First-principles data

H2 adsorbed on Ir(211) precovered with 2.2 hfac per nm², 1.82 nm² cell, hfac: hexafluoroacetylacetonate / r²SCAN+rVV10//rev-vdW-DF2 (remark: the same calculation in rev-vdW-DF2 missed its lab check on clean surfaces; it may split as it lands) / E_ad (negative = bound) -0.42 eV
O₃-adsorbed fluorinated α-Al₂O₃(0001) slab with 5.1 terminal and 5.1 bridging F per nm², coverage 0.73 per nm², intact / ωB97M-V//r²SCAN+rVV10 (remark: not checked against measurements) / energy of adsorption, negative when adsorption is favorable -0.60 eV
Ru(acac)2(CO)2 adsorbed on Al-terminated RuAl(100) precovered with 2.5 CH3 per nm², 1.61 nm² cell, acac: acetylacetonate / rev-vdW-DF2 (remark: this method missed its lab check on clean surfaces) / E_ad (negative = bound) -4.43 eV / adsorption energy difference from the bare surface (positive if weaker) 0.08 eV
SiMe3F adsorbed on bare monoclinic HfO2(-111), coverage 0.76 per nm², intact / ωB97M-V//r²SCAN+rVV10 (remark: not checked against measurements; at best metastable, as a reacted form is lower in r2SCAN+rVV10) / energy of adsorption, negative when adsorption is favorable -1.16 eV
(CH₃)₂NNH₂ adsorbed on PF₃-precovered Rh(111) with 3.0 PF₃ per nm², 1.01 nm² cell / r²SCAN+rVV10//rev-vdW-DF2 (remark: the same calculation in rev-vdW-DF2 missed its lab check on clean surfaces; the slab's lower magnetic state isn't used) / E_ad (negative = bound) -2.30 eV / adsorption energy difference from the bare surface (positive if weaker) -0.31 eV
acetic acid adsorbed on fluorinated MgO(111), with 13.1 bridging F per nm², coverage 1.09 per nm², intact / rev-vdW-DF2//r²SCAN+rVV10 (remark: not checked against measurements) / energy of adsorption, negative when adsorption is favorable -0.23 eV
WF₆ on the bare Ge(111) (2×2) adatom–rest-atom surface, coverage 0.60 per nm², intact / RPBE-D3//r²SCAN+rVV10 (remark: the same calculation in r2SCAN+rVV10 missed its lab check) / energy of adsorption, negative when adsorption is favorable -0.28 eV
SiH₂Cl₂_ad on the NiSi(111) facet terminated by both Ni and Si and already bearing CO at a surface density of 8.6 nm⁻², 1.16 nm² cell / RPBE//rev-vdW-DF2 (remark: the same calculation in rev-vdW-DF2 missed its lab check on clean surfaces; the surface itself rearranges) / E_ad (negative = bound) 0.43 eV / adsorption energy difference from the bare surface (positive if weaker) 0.23 eV
adsorbed Si₂Cl₆ on tetragonal MoSi₂(112) (Si termination, Si precoverage 16.9 nm⁻²), 1.24 nm² cell / optB88-vdW//rev-vdW-DF2 (remark: the same calculation in rev-vdW-DF2 missed its lab check on clean surfaces; the surface itself rearranges; the layer rearranges into a lower form than its reference; the layer has a lower arrangement that the search missed) / E_ad (negative = bound) -0.82 eV / adsorption energy difference from the bare surface (positive if weaker) -0.08 eV
C2H6 adsorbed on bare AlN(10-10), coverage 1.08 per nm², intact / r²SCAN+rVV10 (remark: not checked against measurements) / energy of adsorption, negative when adsorption is favorable -0.51 eV
RuCl₄* on Cl-precovered Ru(0001), 5.9 Cl nm⁻², 1.02 nm² cell / r²SCAN+rVV10//rev-vdW-DF2 (remark: the same calculation in rev-vdW-DF2 missed its lab check on clean surfaces; an adsorbed state may be short-lived; may be bound too weakly, as this method favours another spin) / E_ad (negative = bound) -3.09 eV
SiMe3(NMe2) adsorbed on fluorinated anatase TiO2(001), with 4.7 terminal F per nm², coverage 0.78 per nm², intact / rev-vdW-DF2//r²SCAN+rVV10 (remark: not checked against measurements; the real surface's reconstruction is left out) / energy of adsorption, negative when adsorption is favorable -1.01 eV